Simulation summary

When tetragonal SrPb₂SnTe₄ in No. 123 is calculated with hybrid DFT (HSE06), the softest optical mode frequency at q = 0 (negative if unstable) is -47.92 cm-1.
When rhombohedral NaInSeTe in No. 160 is calculated with PET-OMat-S (machine-learned potential), the softest optical mode frequency at q = 0 (negative if unstable) is 34.44 cm-1.
When monoclinic Ga₃TeSe₂ in No. 8 (ε_biax = +1% in the (001) plane) is calculated with r2SCAN+D3(BJ), the softest optical mode frequency at q = 0 (negative if unstable) is 50.67 cm-1.
When tetragonal GaBP₂ in No. 115 is calculated with DFT-PBEsol, the softest optical mode frequency at q = 0 (negative if unstable) is 163.2 cm-1.